First-principles data

ordered In0.75Al0.25As (space group R-3m), point defect Al_In^0 (site 1 of 2), supercell size: 32 atoms / r2SCAN / mean outward relaxation of the nearest neighbours around the defect: -0.133 angstrom / largest displacement magnitude among host-lattice atoms: 0.140 angstrom
rock-salt SnSe (space group Fm-3m), point defect Sn_Se^0, supercell size: 32 atoms / r2SCAN / mean outward relaxation of the nearest neighbours around the defect: 0.022 angstrom / largest displacement magnitude among host-lattice atoms: 0.022 angstrom
Ti3Mo2Al2C3 (space group R3m), point defect V_Mo^0 (site 1 of 2), supercell size: 40 atoms / r2SCAN / mean outward relaxation of the nearest neighbours around the defect: 0.023 angstrom / largest displacement magnitude among host-lattice atoms: 0.081 angstrom
Tl2BiAsTe4 (space group P2/m), point defect V_Tl^0 (site 2 of 2), supercell size: 32 atoms / r2SCAN / mean outward relaxation of the nearest neighbours around the defect: -0.056 angstrom / largest displacement magnitude among host-lattice atoms: 0.183 angstrom
CoNi2CuAl4 (space group P4mm), point defect V_Cu^0, supercell size: 32 atoms / PBEsol / mean outward relaxation of the nearest neighbours around the defect: -0.037 angstrom / largest displacement magnitude among host-lattice atoms: 0.076 angstrom
TiPt (space group P4/mmm), neutral Pt vacancy, 32-atom cell / r2SCAN / mean outward relaxation of the nearest neighbours around the defect: -0.027 angstrom / largest displacement magnitude among host-lattice atoms: 0.174 angstrom
Cu4Ga3AlSe8 (space group P1), point defect Al_Cu^0 (site 4 of 4), supercell size: 32 atoms / PBEsol / mean outward relaxation of the nearest neighbours around the defect: 0.018 angstrom / largest displacement magnitude among host-lattice atoms: 0.157 angstrom
Ca3AuAl3Ge2 (space group P31m), point defect Ge_Ca^0, supercell size: 27 atoms / r2SCAN / mean outward relaxation of the nearest neighbours around the defect: -0.033 angstrom / largest displacement magnitude among host-lattice atoms: 0.163 angstrom
La2PdCu3Ge4 (space group P-4m2), point defect Pd_Cu^0 (5-fold site), supercell size: 30 atoms / r2SCAN / mean outward relaxation of the nearest neighbours around the defect: 0.055 angstrom / largest displacement magnitude among host-lattice atoms: 0.064 angstrom
MgGaAlO4 (space group C2/m), point defect Al_Ga^0, supercell size: 42 atoms / r2SCAN / mean outward relaxation of the nearest neighbours around the defect: -0.053 angstrom / largest displacement magnitude among host-lattice atoms: 0.072 angstrom
ScZr4Se8 (space group R-3m), point defect V_Zr^0 (site 1 of 2), supercell size: 26 atoms / r2SCAN / mean outward relaxation of the nearest neighbours around the defect: -0.026 angstrom / largest displacement magnitude among host-lattice atoms: 0.184 angstrom
Ti6CoS2 (space group P31m), point defect V_S^0, supercell size: 27 atoms / r2SCAN / mean outward relaxation of the nearest neighbours around the defect: 0.045 angstrom / largest displacement magnitude among host-lattice atoms: 0.116 angstrom
VWMoMn (space group F-43m), neutral V-on-Mn antisite, 32-atom cell / r2SCAN (remark: doubtful) / mean outward relaxation of the nearest neighbours around the defect: 0.002 angstrom / largest displacement magnitude among host-lattice atoms: 0.013 angstrom
MgZrCo (space group Cmcm), point defect V_Co^0, supercell size: 36 atoms / PBEsol / mean outward relaxation of the nearest neighbours around the defect: -0.037 angstrom / largest displacement magnitude among host-lattice atoms: 0.140 angstrom
Ge2Sb4STe7 (space group Cm), point defect Sb_Ge^0 (6-fold site), supercell size: 42 atoms / r²SCAN+rVV10 / mean outward relaxation of the nearest neighbours around the defect: 0.071 angstrom / largest displacement magnitude among host-lattice atoms: 0.142 angstrom
FePt3Ni12 (space group I4/mmm), neutral Ni-on-Pt antisite (site 1 of 2), 32-atom cell / r2SCAN / mean outward relaxation of the nearest neighbours around the defect: -0.046 angstrom / largest displacement magnitude among host-lattice atoms: 0.051 angstrom